SrReO₃ (Pnma) | DFT (r2SCAN) | density: 8.58 g/cm³ | energy above competing phases: 62 meV/atom | cohesive energy: 5.88 eV/atom
Cu₂ZnMnIn₂O₆ (Pc) | r2SCAN+U | density: 5.96 g/cm³ | energy above competing phases: 31 meV/atom
Cr₆SbSe₅ (P6̄2m) | r2SCAN+rVV10 | density: 5.92 g/cm³ | energy above competing phases: 59 meV/atom | cohesive energy: 3.80 eV/atom | states at Fermi level: 0.27 per eV per atom
GeMoO5 (P4/n), no spin | r2SCAN+rVV10 | density: 4.81 g/cm³ | cohesive energy: 5.36 eV/atom
Nb₂VO₇ (P4/mmm) | r2SCAN+U+rVV10 | density: 4.61 g/cm³ | energy above competing phases: 196 meV/atom
Ca4AuSb3 (Cc) | r2SCAN+rVV10 | density: 5.26 g/cm³ | energy above competing phases: 37 meV/atom | cohesive energy: 3.71 eV/atom
SrCo2GeO6 (R-3) | r2SCAN+U | density: 5.09 g/cm³ | energy above competing phases: -15 meV/atom
MnTcF₆ (P2/c) | r2SCAN+U | density: 4.04 g/cm³ | energy above competing phases: 23 meV/atom